DFT results

C1 Co1 Ga1 Mo1 (P-3m1, #164) was studied in r2SCAN, where its density equals 8.385 g/cm³, its mean distance to the nearest neighbour equals 2.156 Å, its lattice constant a equals 2.940 Å, its lattice constant c equals 12.52 Å and its mean distance from the Co site to its 3 nearest neighbours equals 1.925 Å.

Within evGW0@r²SCAN, B-tantala is found to have a calculated band gap of 4.89 eV. Experiment gives Ta2O5 (phase not stated) a band gap of 3.85 eV (crystalline).

Ru1 Se1 Te1 Ti6 (P-6, #174) was studied in r²SCAN-L, where its energy of formation equals -0.52 eV per atom.

Within PBEsol, Pt3 Te2 (R32, #155) (biaxial ε∥ = -1.5%, (11-20) plane) is found to have a volume of 20.5 Å³ per atom.

Ag1 O7 Sc1 V2 (C2, #5) (under uniaxial strain of -0.8% in the [100] direction) was studied in HSE06, where its volume equals 13.8 Å³ per atom.

Within HSE06, CrZn3 (I4/mmm) (spins alternating (110) planes) is found to have a net moment of 0.00 μB per atom.

Within r2SCAN, Au1 Cu21 Ir2 (P2/m, #10) is found to have a density of states within about 0.4 eV of the Fermi level of 0.438 states/eV per atom.

magnesium metagermanate (MgGeO3) (P21/m, #11) was studied in rSCAN, where its hole mass (harmonic mean over directions) equals 3.105 m_e.

Within HSE06, CaCoNiGe2 (I-4m2) (remark: doubtful: it includes the strain energy of another functional's geometry) is found to have an energy of formation of -0.45 eV per atom.

Within HSE06, Hg3 Pt3 Sc2 Zr1 (Amm2, #38) is found to have a volume of 19.2 Å³ per atom.

Within r2SCAN, MgAu5Ag2 (I4/mmm) (+1.5% biaxial strain in the (100) plane, other dimensions held) is found to have a calculated band gap of 0.00 eV.

scheelite-type barium molybdate (I41/a, #88) (biaxial ε∥ = -1.5%, (001) plane) was studied in PET-OMat-S (machine-learned potential), where its energy relative to the unstrained cell equals 2.385 meV/atom and its mean in-plane stress, positive in tension equals -1.483 GPa.

Within r²SCAN-L, ordered In0.6Al0.4P (R3m, #160) is found to have an onset of strong absorption (10 per μm) of 2.664 eV, a reflectance at 589 nm of 30.76 %, a refractive index at 589 nm of 3.481, an extinction coefficient at 589 nm of 0.168, a refractive index at 193 nm of 1.277 and an extinction coefficient at 193 nm of 2.633.

SrPbMo2O8 (I-4) (-1.6% uniaxial strain along [001]) was studied in r2SCAN, where its energy relative to the unstrained cell equals 1.069 meV/atom and its uniaxial stress, positive in tension equals -1.253 GPa.

Ge1 Hf3 O8 (Cmmm, #65) was studied in r2SCAN, where its energy of formation equals -3.01 eV per atom.

ordered CuCNTe0.5Se0.5 (P3m1, #156) was studied in r2SCAN, where its volume equals 21.6 Å³ per atom.

Pb1 S1 Se3 Zn3 (Pmm2, #25) (ε = +1.5% along [010], all other strain components zero) was studied in PBEsol, where its energy relative to the unstrained cell equals 1.051 meV/atom and its uniaxial stress, positive in tension equals 1.059 GPa.

Within LDA, Pd3Ge (Fm-3m) is found to have a volume of 14.2 Å³ per atom.

Within r2SCAN, Mn13Co2 (C2/m) (at 5 GPa) (remark: doubtful) is found to have a density of states within about 0.4 eV of the Fermi level of 0.739 states/eV per atom, a spin polarisation near the Fermi level of 0.68 % and a largest spin moment on one atom of 3.456 μB.

Ca2 Fe1 O6 Pt1 (R-3, #148) was studied in mBEEF, where its net moment equals 0.40 μB per atom.

Ni4 Ta1 V1 (Pmmn, #59) was studied in LDA, where its energy of formation equals -0.29 eV per atom.

Ag1 Cu1 In8 Ni2 (P422, #89) was studied in HSE12+SOC, where its volume equals 19.9 Å³ per atom.

Within PET-MAD-S 1.6 (machine-learned potential), B6 Ir21 Sn2 (Fm-3m, #225) (10 GPa) is found to have a volume of 12.6 Å³ per atom.

F1 H1 Hg1 O1 (Pmn21, #31) was studied in LDA, where its mean electron mass equals 0.35 electron masses.